Computed values

DFT-PBEsol predicts that a vanadium dopant on a Cu site in beta-CuCNS (space group No. 186) (1 in 8) has an a-axis lattice constant of 3.764 Å, a lattice parameter c of 10.95 Å, a mean dopant–nearest-neighbour distance of 1.939 Å and a relative change in volume per atom of 0.963 %.
DFT (r2SCAN) gives an I dopant on a Se site (I_Se) (site 1 of 4) in rhombohedral Al2 Se6 Zn3 (space group No. 146) (1 in 24) an a-axis lattice constant of 6.915 Å, a lattice parameter c of 19.50 Å, a mean distance between the dopant and its 4 nearest neighbours of 2.926 Å and a relative change in volume per atom of 2.178 %.
DFT (r2SCAN) gives tetragonal Ba2 Bi1 (space group No. 139) an a-axis lattice constant of 5.320 Å and a lattice parameter c of 19.27 Å.
DFT (r2SCAN) predicts that ZrTi3Ge3Si5 (space group P2) has an a-axis lattice constant of 4.940 Å, a cell length b of 8.519 Å and a lattice parameter c of 5.020 Å.
DFT (r2SCAN) gives an Al dopant on a Si site (Al_Si) in tetragonal Nb4 Si1 Zn1 (space group No. 124) (1 in 4) an a-axis lattice constant of 6.247 Å, a lattice parameter c of 5.113 Å, a mean distance between the dopant and its 10 nearest neighbours of 2.655 Å and a relative change in volume per atom of 0.790 %.
DFT (r2SCAN) predicts that trigonal Ba1 Sb2 Zn2 (space group No. 164) has an a-axis lattice constant of 4.583 Å, a lattice parameter c of 8.013 Å, a mass density of 5.829 g/cm^3, an average nearest-neighbor distance ⟨dNN⟩ of 2.881 Å and a mean nearest-neighbour (NN) distance of zinc for a coordination number of 4 of 2.746 Å.
hybrid DFT (HSE06) predicts that cubic F6 Ta1 Tl1 (space group No. 225) has an a-axis lattice constant of 9.541 Å, a mass density of 3.819 g/cm^3, an average nearest-neighbor distance ⟨dNN⟩ of 2.024 Å and a minimum distance between any two atoms of 1.904 Å.
hybrid DFT (HSE06) gives Se substituting for O (site 1 of 4) in Sr2GeO4 (space group P21/c) (1 in 16) an a-axis lattice constant of 6.083 Å, a cell length b of 7.364 Å, a lattice parameter c of 11.63 Å, a mean dopant–nearest-neighbour distance of 2.272 Å and a relative change in volume per atom of 6.647 %.
DFT (r2SCAN) gives tetragonal Cu1 In2 Pd9 (space group No. 123) an a-axis lattice constant of 3.976 Å and a lattice parameter c of 11.67 Å.
DFT (r2SCAN) predicts that Na2LiTlCl6 (space group R3) has an a-axis lattice constant of 6.667 Å and a lattice parameter c of 20.02 Å.
hybrid DFT (HSE06) predicts that a P dopant on a Te site (P_Te) in orthorhombic K1 Mg1 Si1 Te4 Tl1 (space group No. 23) (1 in 16) has an a-axis lattice constant of 7.054 Å, a cell length b of 8.538 Å, a lattice parameter c of 8.669 Å, a mean distance between the dopant and its 2 nearest neighbours of 2.412 Å and a relative change in volume per atom of -0.422 %.
DFT (r2SCAN) gives a P dopant on an As site (P_As) (5-fold site) in monoclinic As5 La1 (space group No. 11) (1 in 30) an a-axis lattice constant of 4.900 Å, a cell length b of 10.40 Å, a lattice parameter c of 6.013 Å, a mean distance between the dopant and its 2 nearest neighbours of 2.341 Å and a relative change in volume per atom of -0.358 %.
DFT (r2SCAN) gives an Ag dopant on an Au site (Ag_Au) (site 2 of 2) in monoclinic Au4 Ta1 (space group No. 12) (1 in 24) an a-axis lattice constant of 9.031 Å, a cell length b of 4.226 Å, a lattice parameter c of 6.380 Å, a mean distance between the dopant and its 12 nearest neighbours of 2.905 Å and a relative change in volume per atom of -0.049 %.
DFT-PBEsol gives a (001) thin film of Pt1 Si1 Y2 (about 7 Å thick (on the ordered crystal's own axes)) an a-axis lattice constant of 4.181 Å, a cell length b of 5.708 Å, an average nearest-neighbor distance ⟨dNN⟩ of 2.747 Å and a geometric thickness (center to center of the outermost atoms) of 5.847 Å.
DFT (r2SCAN) predicts that tetragonal Cd1 S1 Te2 Zn2 (space group No. 119) has an a-axis lattice constant of 4.252 Å and a lattice parameter c of 18.12 Å.
DFT (r2SCAN) predicts that tetragonal Ca1 La2 Pt2 (space group No. 127) has an a-axis lattice constant of 8.040 Å, a lattice parameter c of 4.107 Å, a mass density of 8.858 g/cm^3, an average nearest-neighbor distance ⟨dNN⟩ of 3.081 Å and a minimum distance between any two atoms of 3.074 Å.